formula; space group; case; theory; remark; result
Sb3Se4; R-3m, no. 166; (10-11) surface, outermost layer Se, subsurface Sb, Se and Sb; r2SCAN+rVV10; -; outer atoms move out from slab middle (Se) -0.70 Å
BaCuV2O7 (barium copper vanadium oxide); Pnma, no. 62; (101) surface, outermost layer 2 O, subsurface Cu, V, 2 O and 2 O; r2SCAN; -; outer atoms move out from slab middle (O) -0.07 Å
Li(O2)4; R-3m; (11-20) surface, ending in half a plane of O over LiO4; r2SCAN+rVV10; -; outer atoms move out from slab middle (O) 0.29 Å
Ca2Pt2Ge (calcium platinum germanide); C2/c, no. 15; (110) surface, outermost layer Ca, subsurface Pt; r2SCAN; -; outer atoms move out from slab middle (Ca) -0.14 Å
Y(SeO3)F; P2_1/m, no. 11; (100) surface, outermost layer F, subsurface Se; r2SCAN; -; outer atoms move out from slab middle (F) -0.08 Å
Fe5Si (iron silicide); P-3m1, no. 164; (0001) surface, outermost layer half a plane of Si, subsurface Fe; r2SCAN; -; outer atoms move out from slab middle (Si) -0.28 Å
Na3As; P63/mmc; (0001) surface, ending in Na over NaAs; r2SCAN; -; outer atoms move out from slab middle (Na) -0.09 Å
Y2PdAu; P21/m; (001) surface, ending in Y over Pd; r2SCAN; -; outer atoms move out from slab middle (Y) -0.20 Å
wollastonite (CaSiO3); P-1; (10-1) surface, ending in O (out of Ca2O) over 2 Ca (out of Ca2O) and O; r2SCAN; -; outer atoms move out from slab middle (O) -0.12 Å
intermetallic La2Ni2Al; C2/c, no. 15; (110) surface, outermost layer half a plane of La, subsurface Ni; r2SCAN; -; outer atoms move out from slab middle (La) -0.34 Å
double perovskite LiLa2SbO6; -; (10-1) surface, outermost layer O, subsurface O; r2SCAN; -; outer atoms move out from slab middle (O) -0.37 Å
Ba2Mn2As2O; C2/m; (20-1) surface, ending in As over Mn; r2SCAN; -; outer atoms move out from slab middle (As) -0.14 Å
intermetallic Na6ZnSn2; C2/m, no. 12; (31-1) surface, outermost layer Sn, subsurface Na; r2SCAN; -; outer atoms move out from slab middle (Sn) -0.23 Å
Ca2Ir2Si; C2/c; (001) surface, ending in half a plane of Si over Ca; r2SCAN; -; outer atoms move out from slab middle (Si) -0.26 Å
intermetallic FeAl; P4/mmm, no. 123; (100) surface, outermost layer half a plane of Fe, subsurface Al; r2SCAN; -; outer atoms move out from slab middle (Fe) 0.05 Å
Cu2C3N3H5I2; P-1, no. 2; (102) surface, outermost layer H, subsurface CN; r2SCAN+rVV10; -; outer atoms move out from slab middle (H) -0.45 Å
Cu2GaF6 (copper gallium fluoride); Pnnm, no. 58; (100) surface, outermost layer 2 F, subsurface F; r2SCAN; -; outer atoms move out from slab middle (F) -0.38 Å
Sr2BN2I; P2_1/m, no. 11; (10-1) surface, outermost layer 2 I, subsurface Sr; r2SCAN; -; outer atoms move out from slab middle (I) -0.10 Å
intermetallic Ho2Zn17; R-3m, no. 166; (10-11) surface, outermost layer half a plane of Zn, subsurface 2 Zn; r2SCAN; -; outer atoms move out from slab middle (Zn) -0.25 Å
Rb5GeP3; Pnma; (001) surface, ending in Rb over P; r2SCAN+rVV10; -; outer atoms move out from slab middle (Rb) 0.34 Å
beta-La2WO6; -; (001) surface, outermost layer O, subsurface O and 2 O; r2SCAN; -; outer atoms move out from slab middle (O) -0.15 Å
Ba4ZrN4 (barium zirconium nitride); P-1, no. 2; (001) surface, outermost layer Ba, subsurface BaN2; r2SCAN; The ionisation energy lies outside the usual range, so it may be wrong; outer atoms move out from slab middle (Ba) 0.00 Å
intermetallic K6ZnBi5; Pmmn, no. 59; (001) surface, outermost layer K, subsurface 2 Bi and 2 K; r2SCAN+rVV10; -; outer atoms move out from slab middle (K) -0.37 Å
L10 VPt; -; (001) surface, outermost layer half a plane of Pt, subsurface V; r2SCAN; -; outer atoms move out from slab middle (Pt) -0.21 Å
normal spinel Mg2TiO4; Fd-3m; (100) surface, ending in half a plane of Mg2O4 over Ti; r2SCAN; -; "outer atoms move out from slab middle (Mg) -0.47 Å; outer atoms move out from slab middle (O) 0.19 Å"
hexagonal LaBr3; -; (11-20) surface, outermost layer Br, subsurface Br; r2SCAN+rVV10; -; outer atoms move out from slab middle (Br) -0.09 Å
BiCuPdS3 (bismuth copper palladium sulfide); P2_12_12_1, no. 19; (010) surface, outermost layer BiCuPdS3, subsurface BiCuPdS3, pattern: 2 of 2 that end so; r2SCAN; -; "outer atoms move out from slab middle (S) 0.10 Å; outer atoms move out from slab middle (Pd) -0.18 Å; outer atoms move out from slab middle (Bi) -0.28 Å; outer atoms move out from slab middle (Cu) -0.48 Å"
D022 TaPd3; -; (101) surface, outermost layer half a plane of Pd, subsurface Pd and Ta; r2SCAN; -; outer atoms move out from slab middle (Pd) -0.11 Å
chalcopyrite-type LiPN2; -; (110) surface, outermost layer N, subsurface LiP; r2SCAN; -; outer atoms move out from slab middle (N) 0.09 Å
Sc2S3 (scandium sulfide); R-3, no. 148; (10-11) surface, outermost layer half a plane of Sc, subsurface S and S; r2SCAN; -; outer atoms move out from slab middle (Sc) -0.73 Å
ε-Fe2N; P-31m; (10-10) surface, ending in Fe2N over Fe2N and Fe2N; r2SCAN; -; "outer atoms move out from slab middle (Fe) -0.19 Å; outer atoms move out from slab middle (N) 0.04 Å"
CuNi2(PO4)2; P2_1/c, no. 14; (010) surface, outermost layer O (out of PO2), subsurface PO (out of PO2), Ni, O, O, Cu, O, O, Ni and PO2; r2SCAN+U; -; outer atoms move out from slab middle (O) 0.02 Å